Relaxed structures from a DFT study of the aqueous cleavage of the Sn-O bond of Sn(OH)-OSnOH (a cluster model of SnO) by HCl; 3 further explicit waters, its parts already together

They can include metastable forms and fragments. Learned potentials proposed many of the starting structures.

The reactants' complex (1 Cl, 9 H, 6 O and 2 Sn atoms, singlet), relaxed in B3LYP-D4 in a continuum of water:
18
pbc="F F F"
O -1.471 -0.818 0.868
Sn -1.595 1.371 1.411
O 0.457 1.127 2.131
Sn 2.214 0.022 1.479
O 1.571 0.636 -0.618
Cl 1.328 -1.713 -2.562
O -1.549 -0.643 -1.839
O 0.895 -1.623 1.416
O -0.825 1.664 -0.548
H -1.574 -0.917 -0.119
H 1.523 -0.13 -1.257
H 0.634 1.679 2.912
H -1.324 0.286 -1.593
H -0.688 -1.028 -2.128
H 1.227 -2.358 0.876
H -0.54 -1.201 1.077
H -0.939 2.571 -0.872
H 0.657 1.076 -0.636

The products' complex (1 Cl, 9 H, 6 O and 2 Sn atoms, singlet), relaxed in B3LYP-D4 in a continuum of water:
18
pbc="F F F"
O 1.763 0.32 -0.865
Sn 0.636 2.083 -1.181
O -1.304 0.912 -0.671
Sn -0.436 -2.982 -0.344
O 0.696 -1.362 0.73
Cl 1.636 -3.199 -1.812
O 0.872 2.39 0.893
O -0.68 0.583 2.011
O -1.256 -1.486 -1.605
H -0.98 0.735 2.919
H 0.142 -0.788 1.32
H -1.306 -0.032 -1.067
H 1.942 -0.155 -1.693
H 0.684 3.311 1.136
H -0.066 1.339 1.764
H 1.153 -0.695 0.086
H -1.362 0.775 0.301
H -2.134 -1.75 -1.923

An intermediate (1 Cl, 9 H, 6 O and 2 Sn atoms, singlet), relaxed in B3LYP-D4 in a continuum of water:
18
pbc="F F F"
O -1.031 -1.907 -0.636
Sn 0.941 -2.497 -0.274
O 1.719 -0.956 -1.61
Sn 1.519 1.202 -1.981
O 1.158 1.429 0.109
Cl -1.017 0.911 -2.382
O 1.048 -0.856 1.343
O -1.665 -0.738 1.784
O -1.409 1.891 0.862
H -1.077 -1.101 -1.186
H 1.767 2.078 0.499
H -1.87 1.864 0.008
H 1.157 0.051 0.898
H 2.367 -1.338 -2.227
H -1.609 -1.208 0.914
H 0.14 -0.814 1.742
H -1.684 0.214 1.528
H -0.455 1.775 0.608

An intermediate (1 Cl, 9 H, 6 O and 2 Sn atoms, singlet), relaxed in B3LYP-D4 in a continuum of water:
18
pbc="F F F"
O -0.221 -1.899 0.877
Sn -0.715 -0.13 1.967
O 1.104 0.757 1.179
Sn 1.396 2.824 0.508
O -0.314 2.635 -0.752
Cl -0.188 3.422 2.425
O -1.714 0.622 0.04
O -1.45 -1.622 -1.485
O 2.176 -1.407 -0.206
H 1.308 -1.756 0.131
H -0.06 2.61 -1.689
H -0.784 -1.555 -2.187
H -1.686 -0.092 -0.65
H -1.189 1.414 -0.341
H 1.613 0.111 0.629
H 2.067 -1.343 -1.166
H -0.944 -1.884 -0.668
H -0.4 -2.705 1.386

The reactants' complex (1 Cl, 9 H, 6 O and 2 Sn atoms, singlet), relaxed in B3LYP-D4 in a continuum of water:
18
pbc="F F F"
O 1.455 0.811 1.992
Sn 1.928 1.289 0.002
O 1.158 -0.679 -0.54
Sn -0.634 -1.835 0.027
O -1.622 -0.054 0.606
Cl -1.002 1.989 -3.074
O -0.226 1.961 -0.125
O 0.364 -1.528 2.261
O -1.458 -0.962 -2.233
H 1.05 -2.191 2.438
H -1.798 -0.042 1.56
H 1.45 -0.931 -1.432
H 2.172 1.048 2.601
H -0.824 1.195 0.213
H 0.842 -0.633 2.23
H -0.489 2.075 -1.081
H -1.091 -1.495 -2.956
H -1.278 -0.019 -2.49
